Relaxed structures from a DFT study of interstitial Na at the 90° Shockley partial in Si (Fd-3m)

They can include metastable forms and reference structures, such as a clean host or a free molecule. Learned potentials proposed many of the starting structures, and made any amorphous part.

The defect in the dipole's cell (NaSi576, charge +1), relaxed in r2SCAN:
577
Lattice="18.8433 -18.9121 -0.0004 21.0148 18.9121 -0.0003 0 0 15.3992" pbc="T T T"
Si 23.088 -12.99 0.047
Si 18.68 -12.195 0.046
Si 25.26 -12.158 0.036
Si 11.93 -9.836 0.042
Si 18.642 -9.836 0
Si 14.171 -9.041 0.006
Si 26.254 9.06 0.003
Si 28.493 9.861 0.037
Si 15.169 12.167 0.032
Si 21.754 12.212 0.042
Si 17.34 13.004 0.041
Si 21.022 -16.15 0.114
Si 16.571 -15.338 0.107
Si 16.464 -12.979 0.059
Si 7.475 -6.653 0.056
Si 9.705 -5.785 0.051
Si 9.696 -3.369 0.07
Si 31.77 -2.905 0.126
Si 5.068 -2.748 0.113
Si 35.376 2.767 0.139
Si 8.65 2.896 0.129
Si 4.352 3.57 0.108
Si 30.71 5.829 0.065
Si 32.949 6.679 0.068
Si 23.969 12.999 0.051
Si 17.241 15.359 0.1
Si 23.872 15.359 0.098
Si 19.419 16.163 0.104
Si 37.948 -0.392 0.198
Si 2.487 0.404 0.201
Si 30.678 3.423 0.151
Si 4.743 -0.392 0.266
Si 35.691 0.41 0.268
Si 9.092 0.618 0.535
Si 31.301 -0.642 0.57
Si 29.033 -0.628 1.43
Si 11.361 0.627 1.422
Si 15.743 -0.394 1.686
Si 22.408 -0.385 1.747
Si 18.004 0.397 1.747
Si 24.669 0.407 1.687
Si 26.366 -5.93 1.838
Si 26.421 -3.592 1.798
Si 13.148 -3.471 1.824
Si 19.897 -3.539 1.822
Si 28.635 -2.912 1.78
Si 15.448 -2.739 1.816
Si 22.133 -2.734 1.81
Si 18.284 2.746 1.81
Si 24.961 2.752 1.819
Si 11.779 2.909 1.781
Si 27.258 3.489 1.834
Si 13.993 3.595 1.798
Si 20.519 3.553 1.822
Si 14.055 5.933 1.838
Si 15.296 -9.832 1.934
Si 21.947 -9.843 1.917
Si 28.521 -9.8 1.861
Si 17.528 -9.051 1.92
Si 24.143 -9.039 1.905
Si 30.736 -6.793 1.854
Si 17.559 -6.688 1.875
Si 24.16 -6.695 1.862
Si 13.085 -5.85 1.882
Si 19.791 -5.898 1.864
Si 20.629 5.912 1.863
Si 27.332 5.869 1.884
Si 16.26 6.702 1.86
Si 22.861 6.703 1.874
Si 9.689 6.796 1.857
Si 16.283 9.045 1.901
Si 22.897 9.066 1.917
Si 11.904 9.804 1.86
Si 25.128 9.85 1.932
Si 18.477 9.855 1.914
Si 17.705 -16.14 2.037
Si 19.901 -15.346 2.027
Si 13.094 -13.007 1.994
Si 19.791 -12.991 1.976
Si 15.322 -12.203 1.976
Si 21.988 -12.197 1.965
Si 10.813 -9.017 1.968
Si 10.827 -6.614 1.965
Si 32.916 -5.99 1.962
Si 6.317 -5.885 1.986
Si 32.858 -3.66 2.036
Si 6.245 -3.513 2.025
Si 34.984 -2.759 2.035
Si 8.466 -2.648 2.032
Si 5.445 2.768 2.042
Si 34.181 3.534 2.039
Si 7.573 3.66 2.042
Si 7.51 5.991 1.967
Si 29.586 6.647 1.977
Si 29.606 9.048 1.968
Si 18.441 12.21 1.96
Si 25.106 12.22 1.971
Si 20.638 13.004 1.971
Si 20.534 15.36 2.021
Si 22.732 16.152 2.029
Si 1.413 -0.4 2.117
Si 39.019 0.412 2.116
Si 31.96 2.665 2.056
Si 34.618 -0.412 2.209
Si 5.809 0.421 2.215
Si 8.088 -0.311 2.394
Si 32.338 0.324 2.388
Si 12.375 -0.304 3.417
Si 28.032 0.314 3.421
Si 25.74 -0.398 3.587
Si 14.668 0.406 3.587
Si 29.644 -3.755 3.729
Si 16.55 -3.537 3.747
Si 23.196 -3.53 3.739
Si 18.811 -2.749 3.743
Si 25.418 -2.741 3.714
Si 12.025 -2.645 3.741
Si 19.078 -0.398 3.678
Si 21.331 0.411 3.677
Si 14.998 2.749 3.715
Si 28.391 2.656 3.744
Si 21.602 2.762 3.744
Si 17.22 3.54 3.739
Si 23.861 3.552 3.749
Si 10.777 3.756 3.732
Si 18.639 -9.839 3.849
Si 25.225 -9.826 3.834
Si 27.422 -9.053 3.788
Si 20.854 -9.047 3.837
Si 14.198 -6.664 3.811
Si 20.882 -6.689 3.793
Si 27.421 -6.734 3.767
Si 29.641 -6.06 3.767
Si 16.452 -5.899 3.795
Si 23.096 -5.887 3.781
Si 17.324 5.896 3.781
Si 23.966 5.914 3.795
Si 10.782 6.06 3.77
Si 13 6.736 3.767
Si 19.538 6.702 3.792
Si 26.219 6.682 3.812
Si 13.003 9.055 3.786
Si 19.57 9.06 3.834
Si 15.2 9.827 3.831
Si 21.784 9.853 3.847
Si 16.459 -12.986 3.905
Si 23.086 -12.992 3.896
Si 18.675 -12.199 3.894
Si 25.258 -12.159 3.886
Si 11.93 -9.842 3.89
Si 14.169 -9.044 3.854
Si 7.474 -6.649 3.907
Si 9.705 -5.784 3.902
Si 9.696 -3.369 3.921
Si 30.719 3.388 3.932
Si 30.717 5.805 3.905
Si 32.948 6.671 3.911
Si 26.252 9.062 3.853
Si 28.49 9.867 3.891
Si 15.172 12.159 3.878
Si 21.753 12.213 3.89
Si 17.341 13 3.891
Si 23.968 12.999 3.901
Si 17.242 15.353 3.948
Si 23.871 15.359 3.946
Si 21.014 -16.151 3.958
Si 16.559 -15.345 3.95
Si 31.77 -2.893 3.966
Si 5.067 -2.748 3.962
Si 37.946 -0.393 4.045
Si 2.483 0.403 4.049
Si 35.362 2.76 3.97
Si 8.652 2.895 3.978
Si 4.346 3.568 3.955
Si 19.418 16.162 3.954
Si 4.741 -0.393 4.115
Si 35.688 0.403 4.109
Si 31.323 -0.615 4.359
Si 9.093 0.618 4.384
Si 29.054 -0.623 5.268
Si 11.362 0.627 5.273
Si 15.742 -0.395 5.537
Si 24.663 0.408 5.533
Si 26.425 -3.589 5.646
Si 28.641 -2.907 5.627
Si 22.404 -0.385 5.596
Si 18.004 0.396 5.598
Si 11.779 2.909 5.632
Si 13.993 3.595 5.648
Si 28.52 -9.802 5.71
Si 30.736 -6.797 5.701
Si 17.558 -6.689 5.724
Si 24.161 -6.695 5.711
Si 13.085 -5.852 5.731
Si 19.791 -5.899 5.714
Si 26.366 -5.928 5.687
Si 13.148 -3.471 5.674
Si 19.896 -3.54 5.672
Si 15.448 -2.74 5.666
Si 22.131 -2.735 5.66
Si 18.284 2.745 5.661
Si 24.964 2.752 5.666
Si 27.264 3.487 5.672
Si 20.518 3.553 5.673
Si 14.055 5.933 5.688
Si 20.628 5.912 5.713
Si 27.334 5.868 5.731
Si 16.26 6.702 5.711
Si 22.861 6.703 5.725
Si 9.688 6.794 5.706
Si 11.904 9.8 5.708
Si 13.093 -13.012 5.839
Si 19.79 -12.991 5.824
Si 15.321 -12.205 5.823
Si 21.987 -12.197 5.814
Si 15.295 -9.835 5.783
Si 21.947 -9.843 5.766
Si 17.527 -9.052 5.769
Si 10.813 -9.021 5.815
Si 24.143 -9.038 5.754
Si 10.827 -6.616 5.814
Si 32.916 -5.997 5.806
Si 6.317 -5.884 5.838
Si 7.51 5.99 5.816
Si 29.59 6.638 5.813
Si 16.282 9.046 5.753
Si 29.608 9.041 5.814
Si 22.896 9.066 5.767
Si 25.127 9.85 5.783
Si 18.477 9.854 5.765
Si 18.441 12.209 5.81
Si 25.106 12.22 5.821
Si 20.638 13.003 5.821
Si 17.702 -16.141 5.879
Si 19.899 -15.347 5.873
Si 32.859 -3.669 5.867
Si 6.245 -3.512 5.875
Si 34.984 -2.764 5.883
Si 8.466 -2.648 5.882
Si 31.959 2.662 5.881
Si 5.445 2.768 5.888
Si 34.182 3.528 5.879
Si 7.573 3.659 5.89
Si 20.535 15.359 5.87
Si 22.732 16.152 5.879
Si 1.413 -0.4 5.966
Si 39.018 0.411 5.963
Si 34.62 -0.418 6.053
Si 5.809 0.421 6.062
Si 8.088 -0.311 6.244
Si 32.341 0.321 6.201
Si 12.374 -0.304 7.267
Si 28.023 0.317 7.253
Si 25.734 -0.396 7.431
Si 14.668 0.406 7.437
Si 19.079 -0.398 7.529
Si 21.333 0.411 7.528
Si 27.42 -9.058 7.637
Si 20.883 -6.688 7.643
Si 27.416 -6.741 7.616
Si 29.635 -6.076 7.615
Si 16.452 -5.899 7.644
Si 23.097 -5.886 7.631
Si 29.633 -3.776 7.573
Si 16.55 -3.537 7.597
Si 23.197 -3.53 7.588
Si 18.811 -2.749 7.593
Si 25.419 -2.741 7.562
Si 12.025 -2.646 7.591
Si 14.998 2.749 7.565
Si 28.382 2.656 7.589
Si 21.605 2.762 7.593
Si 17.219 3.54 7.589
Si 23.866 3.551 7.598
Si 10.776 3.756 7.583
Si 17.324 5.896 7.631
Si 23.968 5.913 7.645
Si 10.781 6.061 7.62
Si 13 6.737 7.618
Si 19.537 6.701 7.643
Si 13.002 9.057 7.637
Si 23.086 -12.992 7.744
Si 18.677 -12.198 7.742
Si 25.258 -12.161 7.735
Si 11.931 -9.844 7.739
Si 18.64 -9.838 7.698
Si 25.224 -9.829 7.683
Si 14.17 -9.045 7.703
Si 20.855 -9.046 7.686
Si 14.198 -6.664 7.66
Si 30.706 3.399 7.746
Si 30.716 5.811 7.749
Si 26.222 6.679 7.661
Si 19.57 9.06 7.685
Si 26.254 9.06 7.703
Si 15.198 9.832 7.682
Si 21.785 9.852 7.697
Si 28.492 9.86 7.739
Si 15.168 12.166 7.731
Si 21.754 12.211 7.739
Si 17.341 13 7.742
Si 21.02 -16.151 7.801
Si 16.564 -15.343 7.795
Si 16.462 -12.984 7.752
Si 7.475 -6.653 7.756
Si 9.705 -5.785 7.751
Si 9.696 -3.37 7.77
Si 31.767 -2.94 7.801
Si 5.068 -2.748 7.812
Si 35.37 2.756 7.809
Si 8.65 2.896 7.828
Si 4.35 3.569 7.802
Si 32.95 6.669 7.756
Si 23.969 12.999 7.751
Si 17.243 15.353 7.797
Si 23.872 15.358 7.795
Si 19.42 16.16 7.803
Si 37.948 -0.395 7.893
Si 2.488 0.404 7.894
Si 4.744 -0.392 7.964
Si 35.69 0.4 7.952
Si 31.254 -0.676 8.097
Si 9.092 0.618 8.234
Si 29.026 -0.634 9.102
Si 11.361 0.628 9.122
Si 15.743 -0.395 9.386
Si 22.408 -0.385 9.447
Si 18.005 0.396 9.448
Si 24.669 0.407 9.385
Si 26.366 -5.93 9.536
Si 26.423 -3.592 9.494
Si 13.148 -3.472 9.523
Si 19.898 -3.539 9.521
Si 28.639 -2.917 9.473
Si 15.448 -2.74 9.516
Si 22.133 -2.734 9.509
Si 18.285 2.745 9.51
Si 24.968 2.752 9.517
Si 11.778 2.909 9.482
Si 27.269 3.485 9.526
Si 13.992 3.595 9.498
Si 20.52 3.552 9.522
Si 14.054 5.933 9.538
Si 15.295 -9.834 9.632
Si 21.949 -9.841 9.616
Si 28.52 -9.801 9.56
Si 17.528 -9.051 9.618
Si 24.145 -9.038 9.604
Si 30.736 -6.792 9.554
Si 17.558 -6.688 9.574
Si 24.161 -6.695 9.561
Si 13.085 -5.852 9.58
Si 19.792 -5.898 9.563
Si 20.629 5.911 9.563
Si 27.336 5.865 9.582
Si 16.259 6.703 9.561
Si 22.862 6.703 9.574
Si 9.689 6.796 9.557
Si 16.281 9.047 9.603
Si 22.897 9.066 9.617
Si 11.905 9.804 9.56
Si 25.128 9.849 9.632
Si 18.476 9.855 9.615
Si 17.725 -16.139 9.713
Si 19.916 -15.342 9.718
Si 13.091 -13.011 9.689
Si 19.795 -12.987 9.672
Si 15.323 -12.205 9.67
Si 21.992 -12.195 9.663
Si 10.814 -9.021 9.664
Si 10.827 -6.617 9.664
Si 32.914 -5.984 9.661
Si 6.318 -5.885 9.686
Si 32.855 -3.65 9.732
Si 6.246 -3.513 9.724
Si 34.988 -2.763 9.734
Si 8.466 -2.648 9.732
Si 31.931 2.64 9.679
Si 5.443 2.768 9.739
Si 34.199 3.527 9.722
Si 7.572 3.66 9.741
Si 7.51 5.991 9.666
Si 29.593 6.632 9.666
Si 29.61 9.037 9.665
Si 18.441 12.21 9.661
Si 25.106 12.22 9.67
Si 20.64 13 9.67
Si 20.538 15.355 9.716
Si 22.734 16.151 9.728
Si 1.422 -0.4 9.814
Si 39.032 0.413 9.803
Si 34.613 -0.417 9.894
Si 32.242 0.209 9.932
Si 5.809 0.422 9.913
Si 8.088 -0.311 10.094
Si 12.374 -0.304 11.117
Si 28.039 0.311 11.112
Si 25.745 -0.398 11.282
Si 14.668 0.406 11.286
Si 29.642 -3.754 11.428
Si 16.551 -3.536 11.447
Si 23.199 -3.528 11.438
Si 18.812 -2.749 11.443
Si 25.421 -2.741 11.412
Si 12.025 -2.645 11.44
Si 19.08 -0.398 11.379
Si 21.335 0.411 11.378
Si 14.998 2.749 11.415
Si 28.393 2.651 11.443
Si 21.606 2.762 11.443
Si 17.22 3.54 11.438
Si 23.867 3.551 11.447
Si 10.776 3.757 11.432
Si 18.648 -9.825 11.548
Si 25.227 -9.825 11.534
Si 27.423 -9.052 11.487
Si 20.862 -9.039 11.536
Si 14.198 -6.663 11.51
Si 20.886 -6.683 11.493
Si 27.422 -6.732 11.466
Si 29.641 -6.058 11.466
Si 16.453 -5.899 11.494
Si 23.099 -5.884 11.481
Si 17.324 5.897 11.481
Si 23.968 5.913 11.494
Si 10.782 6.061 11.47
Si 13 6.738 11.468
Si 19.538 6.701 11.492
Si 26.223 6.679 11.51
Si 13.003 9.058 11.487
Si 19.57 9.06 11.534
Si 15.198 9.835 11.532
Si 21.785 9.852 11.547
Si 23.088 -12.99 11.595
Si 16.478 -12.95 11.604
Si 18.694 -12.18 11.593
Si 25.26 -12.158 11.585
Si 11.931 -9.842 11.588
Si 14.171 -9.044 11.553
Si 7.475 -6.653 11.606
Si 9.705 -5.785 11.6
Si 9.696 -3.37 11.62
Si 30.725 3.376 11.629
Si 30.722 5.797 11.6
Si 32.95 6.671 11.607
Si 26.254 9.06 11.552
Si 28.493 9.86 11.587
Si 15.168 12.169 11.581
Si 21.754 12.212 11.591
Si 17.341 13.002 11.592
Si 23.969 12.999 11.601
Si 23.872 15.359 11.646
Si 21.017 -16.15 11.657
Si 16.669 -15.297 11.651
Si 31.77 -2.899 11.673
Si 5.069 -2.748 11.662
Si 37.992 -0.408 11.741
Si 2.487 0.404 11.748
Si 35.498 2.841 11.675
Si 8.65 2.896 11.678
Si 4.349 3.57 11.654
Si 17.243 15.356 11.651
Si 19.426 16.147 11.653
Si 4.743 -0.392 11.815
Si 35.758 0.405 11.801
Na 33.283 1.523 11.833
Si 31.297 -0.628 12.072
Si 9.092 0.618 12.084
Si 29.039 -0.628 12.972
Si 11.361 0.628 12.972
Si 15.743 -0.395 13.236
Si 24.673 0.406 13.234
Si 26.423 -3.591 13.347
Si 28.637 -2.91 13.329
Si 22.411 -0.384 13.296
Si 18.005 0.396 13.297
Si 11.778 2.909 13.331
Si 13.992 3.595 13.348
Si 28.521 -9.799 13.41
Si 30.737 -6.789 13.404
Si 17.56 -6.684 13.425
Si 24.161 -6.694 13.411
Si 13.085 -5.851 13.43
Si 19.793 -5.896 13.414
Si 26.367 -5.928 13.387
Si 13.148 -3.471 13.373
Si 19.899 -3.538 13.372
Si 15.448 -2.74 13.366
Si 22.134 -2.733 13.359
Si 18.285 2.745 13.359
Si 24.968 2.751 13.366
Si 27.268 3.486 13.374
Si 20.52 3.552 13.371
Si 14.055 5.933 13.388
Si 20.629 5.911 13.412
Si 27.335 5.866 13.431
Si 16.259 6.704 13.41
Si 22.862 6.703 13.424
Si 9.689 6.797 13.407
Si 11.905 9.807 13.41
Si 13.097 -12.982 13.544
Si 19.795 -12.986 13.527
Si 15.331 -12.194 13.528
Si 21.992 -12.194 13.515
Si 15.299 -9.825 13.484
Si 21.95 -9.84 13.467
Si 10.814 -9.021 13.514
Si 17.532 -9.046 13.469
Si 24.145 -9.037 13.454
Si 10.827 -6.617 13.513
Si 32.916 -5.984 13.512
Si 6.318 -5.885 13.535
Si 7.511 5.992 13.517
Si 29.593 6.631 13.513
Si 16.281 9.047 13.452
Si 29.61 9.037 13.512
Si 22.897 9.066 13.467
Si 25.128 9.849 13.481
Si 18.477 9.855 13.464
Si 18.441 12.21 13.511
Si 25.106 12.22 13.52
Si 20.64 13.001 13.522
Si 17.727 -16.137 13.601
Si 19.918 -15.341 13.581
Si 32.857 -3.651 13.585
Si 6.246 -3.513 13.574
Si 34.984 -2.753 13.583
Si 8.466 -2.648 13.581
Si 5.444 2.769 13.59
Si 34.211 3.568 13.616
Si 7.572 3.661 13.591
Si 20.538 15.356 13.575
Si 22.734 16.152 13.579
Si 1.42 -0.4 13.668
Si 39.028 0.413 13.671
Si 31.911 2.721 13.699
Si 34.618 -0.402 13.769
Si 5.809 0.422 13.764
Si 8.088 -0.311 13.944
Si 32.274 0.299 14.002
Si 12.374 -0.304 14.966
Si 28.037 0.314 14.969
Si 25.743 -0.397 15.136
Si 14.668 0.406 15.136
Si 19.08 -0.397 15.228
Si 21.335 0.411 15.227
Si 27.423 -9.053 15.337
Si 20.883 -6.687 15.343
Si 27.421 -6.733 15.317
Si 29.64 -6.06 15.317
Si 16.453 -5.898 15.345
Si 23.098 -5.886 15.331
Si 29.64 -3.756 15.28
Si 16.551 -3.536 15.297
Si 23.197 -3.529 15.288
Si 18.812 -2.748 15.293
Si 25.419 -2.741 15.264
Si 12.025 -2.645 15.29
Si 14.998 2.749 15.264
Si 28.371 2.657 15.301
Si 21.605 2.762 15.292
Si 17.22 3.54 15.287
Si 23.866 3.551 15.297
Si 10.776 3.757 15.282
Si 17.324 5.896 15.329
Si 23.968 5.913 15.344
Si 10.782 6.061 15.319
Si 13 6.738 15.317
Si 19.538 6.701 15.341
Si 13.003 9.058 15.336
Si 25.226 -9.825 15.384
Si 20.856 -9.045 15.387
Si 14.198 -6.661 15.36
Si 26.222 6.68 15.36
Si 19.57 9.06 15.384
Si 15.199 9.833 15.381
Si 21.785 9.852 15.397
